MgNi2Cl6 (C2/m) by rVV10 => m_e* 2.01 m_e